First-principles data

DFT-PBEsol run on a 4-atom Mo cluster on monolayer WS2, unreacted with the surface (remark: the same calculation in r2SCAN+rVV10 missed its lab check; the flat form isn't level) finished: energy of the heaped or upright form less the flat-lying form = -0.71 eV
DFT-PBEsol run on a 3-atom Ag cluster on bare AlN(10-10), unreacted with the surface (remark: the same calculation in r2SCAN+rVV10 missed its lab check; the heaped form may be barely stable, or a saddle) finished: energy of the heaped or upright form less the flat-lying form = 0.85 eV
r²SCAN+rVV10 run on a 3-atom Al cluster on α-cristobalite SiO2(101) with 4.9 single silanols per nm², unreacted with the surface (remark: this method missed its lab check; may include a change of the surface itself; rests on an intact structure that is metastable against reacting with the surface) finished: energy of the heaped or upright form less the flat-lying form = -0.20 eV
r²SCAN+rVV10 run on a 4-atom Mn cluster on monolayer WSe2, unreacted with the surface (remark: this method missed its lab check) finished: energy of the heaped or upright form less the flat-lying form = -0.24 eV
rev-vdW-DF2 run on bismuth cluster (n = 3) on a bare monoclinic-phase HfO₂(-111) substrate, unreacted with the surface (remark: the same calculation in r2SCAN+rVV10 missed its lab check; the heaped form may be barely stable, or a saddle) finished: energy of the heaped or upright form less the flat-lying form = 1.22 eV
HSE06+D3(BJ)//r²SCAN+rVV10 run on 6-atom gold cluster supported on hydroxylated α-Al₂O₃(0001) bearing 15.3 bridging OH per square nanometre, unreacted with the surface (remark: the same calculation in r2SCAN+rVV10 missed its lab check; a larger cell may hold a lower, longer shape; the flat form isn't level) finished: energy of the heaped or upright form less the flat-lying form = 0.25 eV
RPBE run on 5-atom Cu cluster on bare distorted cubic TaN(100), unreacted with the surface (remark: the same calculation in r2SCAN+rVV10 missed its lab check; a soft, vacancy-free slab, unlike the real crystal; the flat form isn't level) finished: energy of the heaped or upright form less the flat-lying form = 0.26 eV
rev-vdW-DF2 run on Ru6 adsorbed on clean wurtzite ZnO(10-10), unreacted with the surface (remark: the same calculation in r2SCAN+rVV10 missed its lab check; the flat form isn't level) finished: energy of the heaped or upright form less the flat-lying form = -0.77 eV
DFT-PBEsol run on a 6-atom Rh cluster on bare ZrN(100), unreacted with the surface (remark: the same calculation in r2SCAN+rVV10 missed its lab check) finished: energy of the heaped or upright form less the flat-lying form = -0.68 eV
RPBE run on 5-atom Mo nucleus on a Co(0001) substrate, unreacted with the surface (remark: the same calculation in r2SCAN+rVV10 missed its lab check; rests on an intact structure that is metastable against reacting with the surface) finished: energy of the heaped or upright form less the flat-lying form = 0.50 eV
RPBE run on Nb_6 on clean TiN(100), unreacted with the surface (remark: the same calculation in r2SCAN+rVV10 missed its lab check; a larger cell may hold a lower, longer shape; the program warned about an electronic state) finished: energy of the heaped or upright form less the flat-lying form = 1.37 eV
r²SCAN+rVV10 run on a 4-atom Ag cluster on Ti(0001), unreacted with the surface (remark: this method missed its lab check; a larger cell may hold a lower, longer shape; the slab's magnetism may be an artefact) finished: energy of the heaped or upright form less the flat-lying form = 1.12 eV
r²SCAN+rVV10 run on a 6-atom Ti cluster on Cu(100), unreacted with the surface (remark: this method missed its lab check; a larger cell may hold a lower, longer shape; rests on an intact structure that is metastable against reacting with the surface; its magnetic state differs between methods) finished: energy of the heaped or upright form less the flat-lying form = 0.48 eV
DFT-PBEsol run on a 6-atom Ti cluster on Al(111), unreacted with the surface (remark: the same calculation in r2SCAN+rVV10 missed its lab check; a larger cell may hold a lower, longer shape; rests on an intact structure that is metastable against reacting with the surface) finished: energy of the heaped or upright form less the flat-lying form = 0.54 eV
HSE06+D3(BJ)//r²SCAN+rVV10 run on a 6-atom Cu cluster on monolayer 1T-PtSe2, unreacted with the surface (remark: the same calculation in r2SCAN+rVV10 missed its lab check) finished: energy of the heaped or upright form less the flat-lying form = -0.01 eV
RPBE run on a 4-atom Co cluster on Pt(111), unreacted with the surface (remark: the same calculation in r2SCAN+rVV10 missed its lab check) finished: energy of the heaped or upright form less the flat-lying form = 0.60 eV